Calculated properties

Calculations on F2 adsorbed on Ge(100)-(2×1), with one Cl on each dimer atom (coverage 0.78 per nm², intact) with r2SCAN+rVV10 (remark: at best metastable, as a reacted form is lower in r2SCAN+rVV10) yield a shortest nonbonded F···Cl distance between adsorbate F and surface Cl of 2.72 Å and a largest Δd(F-F) on adsorption of 0.020 Å.